[HSE06 hybrid DFT] monoclinic RbZn2Br5 [C2, #5], constrained to the RbZn2I5 lattice: average distance from each atom to its closest neighbor = 2.539 Å, average Br-site bond length (first coordination sphere) = 2.452 Å
[r2SCAN meta-GGA] monoclinic Pd3Se4 [C2/m, #12], under uniaxial strain of -1.5% in the [100] direction, other dimensions fixed: average distance from each atom to its closest neighbor = 2.542 Å, minimum distance from Pd to its nearest neighbors = 2.527 Å, maximum first-shell Pd–neighbour separation r_max = 2.928 Å
[r2SCAN+D3(BJ)] trigonal HfTiVTe6 [P3m1, #156], biaxially strained by +1.6% in the (0001) plane, cell otherwise fixed: average distance from each atom to its closest neighbor = 2.799 Å, minimum distance from Te to its nearest neighbors = 2.746 Å, maximum first-shell Te–neighbour separation r_max = 2.864 Å
[HSE06 hybrid DFT] orthorhombic Sn2Cd2S3Se [Pmm2, #25], constrained to the Pb2Cd2S3Se lattice: average distance from each atom to its closest neighbor = 2.667 Å, ⟨d_NN⟩ (Sn site, 4-fold coordination) = 2.843 Å
[DFT (PBEsol)] rhombohedral InCoS2 [R-3m, #166], constrained to the AuCoS2 lattice: average distance from each atom to its closest neighbor = 2.226 Å, ⟨d_NN⟩ (In site, 2-fold coordination) = 2.397 Å
[DFT (PBEsol)] tetragonal Mn2RuAuSb2 [P-4m2, #115], under uniaxial strain of +3% in the [110] direction, other dimensions fixed: average distance from each atom to its closest neighbor = 2.645 Å, minimum distance from Sb to its nearest neighbors = 2.617 Å, maximum first-shell Sb–neighbour separation r_max = 3.326 Å
[r2SCAN meta-GGA] beta′-AgCd, biaxially strained by +2.25% in the (001) plane, cell otherwise fixed: average distance from each atom to its closest neighbor = 2.944 Å, minimum distance from Cd to its nearest neighbors = 2.944 Å, maximum first-shell Cd–neighbour separation r_max = 2.944 Å
[DFT (PBEsol)] tetragonal Ti7Sn [I4/mmm, #139], constrained to the V7Sn lattice: average distance from each atom to its closest neighbor = 2.496 Å, average Ti-site bond length (first coordination sphere) = 2.729 Å